DFT results

With r2SCAN meta-GGA, we obtain for tetragonal LiGdPtGe2 (space group I-4m2) a magnetic moment of 1.4 Bohr magnetons per atom.

With mBEEF, we obtain for Lu3Al (space group Pm-3m) (on the lattice of La3Al) a near-Fermi-level density of states (DOS, window half-width ≈ 0.2 eV) of 0.999 states/eV per atom and a ⟨v_F⟩ of 3.632 10⁵ m/s.

Calculations on rhombohedral Zn2ScIn3O8 (space group R-3m) with DFT (PBEsol) yield a minimum optical phonon frequency ω_min at the Γ point (imaginary modes negative) of 74.39 cm-1, a one-third of the trace of the high-frequency dielectric tensor of 4.653 and a n_∞ (orientational average) of 2.157.

Calculations on monoclinic Cs2SrZn2Se3S (space group Cm) with DFT (PBEsol) yield a polycrystalline transverse sound velocity of 1.806 km/s and a θ_D from the mean sound velocity of 193.1 K.

With HSE12, we obtain for ZrTi (space group P-6m2) (1 + 1 superlattice) a near-Fermi-level density of states (DOS, window half-width ≈ 0.4 eV) of 0.588 states/eV per atom.

With DFT-LDA, we obtain for rhombohedral In3Ga2P2Sb3 (space group R3m) (remark: without LO-TO splitting) a highest Γ-point phonon frequency of 320 cm-1.

With DFT (PBEsol), we obtain for cubic Rb6OTe2 (space group Fm-3m) a static dielectric constant ε_0 of 10.

With DFT (PBEsol), we obtain for orthorhombic ZrRuNiZn (space group Pmmm) (remark: without LO-TO splitting) a highest Γ-point phonon frequency of 245 cm-1.

Calculations on tetragonal CaAg2GaS4 (space group I-42m) with r2SCAN meta-GGA yield a mean atomic volume of 21 Å^3/atom.

With rSCAN, we obtain for ZrMoGe2Sb2 (space group P4mm) a near-Fermi-level density of states (DOS, window half-width ≈ 0.2 eV) of 0.307 states/eV per atom.

With DFT (PBEsol), we obtain for hexagonal ScRhGa (space group P-6m2) a formation energy from the elements of -0.8 eV atom⁻¹.

With mBEEF, we obtain for tetragonal TiAu2 (space group I4/mmm) ((100) plane strained biaxially by -2.4%) a near-Fermi-level density of states (DOS, window half-width ≈ 0.2 eV) of 0.441 states/eV per atom, a ⟨v_F⟩ of 2.970 10⁵ m/s, a spin polarization around the Fermi energy of 38.53 % and a maximum site-projected spin moment of 0.396 μ_B.

With r2SCAN meta-GGA, we obtain for LaAgZnAl2 (space group I-4m2) a near-Fermi-level density of states (DOS, window half-width ≈ 0.2 eV) of 0.383 states/eV per atom, a directionally averaged bare plasma frequency of 5.377 eV, a bare in-plane plasma frequency ω_p,ab of 5.131 eV, a bare c-axis plasma frequency ω_p,c of 5.838 eV, an orientation-averaged ρλ product of 13.84 10⁻¹⁶ Ω m² and a ρ_0λ within the basal plane of 15.29 10⁻¹⁶ Ω m².

With DFT-LDA, we obtain for trigonal HfW3Se7Te (space group P3m1) a near-Fermi-level density of states (DOS, window half-width ≈ 0.4 eV) of 0.156 states/eV per atom.

Calculations on trigonal NbSn3S2Se6 (space group P3m1) (keeping the NbMo3S2Se6 lattice) with HSE06+D3(BJ) yield a near-Fermi-level density of states (DOS, window half-width ≈ 0.4 eV) of 0.387 states/eV per atom.

With DFT (PBEsol), we obtain for rhombohedral GaAlAsSb (space group R3m) a G_H of 32.46 GPa, an aggregate Young's modulus Y (VRH) of 82.25 GPa, a stiffness matrix element C11 of 104.2 GPa, a stiffness matrix element C12 of 37.01 GPa, a stiffness matrix element C13 of 31.84 GPa and a stiffness matrix element C33 of 120.4 GPa.